Computed values

LaBi₂O₄Cl [P4/mmm]
functional: GGA-PBE
density: 7.39 g/cm³
cohesive energy: 4.89 eV/atom